Simulation summary

Calculations on Ca<sub>5</sub>Si<sub>2</sub>P [I4/mcm] with DFT-r2SCAN yield an electrons outside the atoms per formula unit of 0.37.